CsRb₂Mn₃Cl₉ [R-3m, #166] was studied in r2SCAN+U+rVV10, where its Rb quadrupolar coupling magnitude equals 3.33 MHz and its highest-frequency Rb NQR line equals 1.67 MHz. Within r²SCAN, Mg₂AuZn [P4/mmm, #123] is found to have a Zn quadrupolar coupling magnitude of 0.432 MHz and a highest-frequency Zn NQR line of 0.129 MHz. KNa₂Zn₂F₇ [I4/mmm, #139] was studied in r²SCAN, where its Na quadrupolar coupling magnitude equals 3.22 MHz, its highest-frequency Na NQR line equals 1.61 MHz, its main component Vzz of the EFG tensor at Zn equals -1.59 ×10²¹ V/m², its ηQ(Zn) equals 0.00, its Zn quadrupolar coupling magnitude equals 4.68 MHz and its highest-frequency Zn NQR line equals 1.40 MHz. Within r²SCAN, Ba₂(BO₃)Cl [P-3m1, #164] is found to have an O quadrupolar coupling magnitude of 3.07 MHz, a highest-frequency O NQR line of 0.838 MHz and a main component Vzz of the EFG tensor at Cl of 0.00 ×10²¹ V/m². Ba2Sr2Fe4O11 [Cmmm] was studied in r2SCAN+U, where its Sr quadrupolar coupling magnitude equals 21.1 MHz and its highest-frequency Sr NQR line equals 3.50 MHz. Within r²SCAN, LaIrPdSn₂ [P2₁/m, #11] is found to have a Pd quadrupolar coupling magnitude of 109 MHz and a highest-frequency Pd NQR line of 32.3 MHz. Ba₂PdH₂S₁₀O₃₄ [P-1, #2] was studied in r²SCAN, where its H quadrupolar coupling magnitude equals 0.175 MHz and its highest-frequency H NQR line equals 0.139 MHz. Within r²SCAN, Mn₂Pd₉Sb [P4/mmm, #123] is found to have a Sb quadrupolar coupling magnitude of 10.5 MHz and a highest-frequency Sb NQR line of 3.16 MHz.